{"formula": "bare Ru(0001)", "case": "surface Ru atom (bonded to 9 Ru, and to Ru of the adsorbate; level with the adsorbate-free surface's top heavy atom; one of 2 alike) beside reacted RuCp2 (split into C10H9Ru (on Ru) and H (on Ru)), coverage 0.99 per nm²", "xc": "r²SCAN on r²SCAN+rVV10 geometries", "remark": "other products may be lower", "Bader atomic charge q(Ru) in the electronic ground state [e]": 0.02, "q_Bader(Ru) with the core hole (hole charge included) [e]": -0.27}
{"formula": "bare RuAl(110)", "case": "surface Ru atom (bonded to 6 Al and 4 Ru, and to Cl of the adsorbate; level with the adsorbate-free surface's top heavy atom; one of 2 alike) beside reacted InCl3 (split into ClIn (on Ru) and 2 × Cl (on Al and Ru)), coverage 1.00 per nm²", "xc": "r²SCAN on r²SCAN+rVV10 geometries", "remark": "other products may be lower", "Bader atomic charge q(Ru) in the electronic ground state [e]": -1.60, "q_Bader(Ru) with the core hole (hole charge included) [e]": -1.46}